## Zn23TiSe24 [P3m1], (11-20) surface
the study of adsorption in HSE06 (starting from r²SCAN+rVV10's structures) results
HSE06 adsorption energy of CH$_3$: 0.15 eV